Q: What does hybrid DFT (HSE06) give for the (010) surface plane of K₂MnS₂ (potassium manganese sulfide) (Ibam, orthorhombic) (terminated by K over S, from the bulk band edges)?
A: The EA is 0.31 eV.

Task: estimate the DFT (r2SCAN) result for the (001) surface plane of Ca₃Cu₂O₅ (calcium copper oxide) (Immm, orthorhombic) (terminated by O over Ca, from the bulk band edges).
Answer: EA 2.59 eV

Task: estimate the DFT (r2SCAN) result for the (100) surface plane of PbFCl-type NdSF (terminated by NdSF over NdSF, from the bulk band edges) (remark: 4f levels left out).
Answer: EA 4.07 eV

Q: What does r2SCAN+rVV10 give for the (01-1) surface of NaEu(C2O4)(SO3)·3H2O (P-1) (ending in half a plane of H over H, from the bulk band edges)?
A: The EA is 6.17 eV.

Q: What does hybrid DFT (HSE06) give for the (105) surface of Ca5Se4S (Immm) (ending in Ca5Se4S over Ca5Se4S, from the bulk band edges)?
A: The EA is 2.20 eV.

Task: estimate the hybrid DFT (HSE06) result for the (100) surface plane of orthorhombic distrontium silicide (Pnma, orthorhombic) (terminated by Sr over Sr and 2 Si, from the bulk band edges).
Answer: EA 1.53 eV

Task: estimate the r2SCAN+rVV10 result for the (001) surface plane of UH₁₂C₈O₆ (P-1, triclinic) (terminated by a half-occupied layer of U over O, from the bulk band edges).
Answer: EA 3.04 eV

Q: What does DFT (r2SCAN) give for the (011) surface plane of AgGaSeS (I2₁2₁2₁, orthorhombic) (terminated by Ag over Se, from the bulk band edges)?
A: The EA is 4.35 eV.

Task: estimate the hybrid DFT (HSE06) result for the (01-18) surface of MgHgS2 (R3m) (ending in MgS (out of MgHgS2) over MgHgS2, from the bulk band edges).
Answer: EA 4.85 eV

Q: What does hybrid DFT (HSE06) give for the (120) surface plane of Wadsley–Roth Nb₉VO₂₅ (terminated by O over O, O and O, from the bulk band edges)?
A: The EA is 5.21 eV.

Task: estimate the hybrid DFT (HSE06) result for the (01-1) surface plane of Mn₃Nb(PO₄)₄ (P1, triclinic) (terminated by a half-occupied layer of O over Mn, from the bulk band edges).
Answer: EA 3.70 eV

Task: estimate the DFT (r2SCAN) result for the (010) surface plane of Ga₇BN₈ (Cm, monoclinic) (terminated by Ga₃BN₄ over N, from the bulk band edges).
Answer: EA 3.45 eV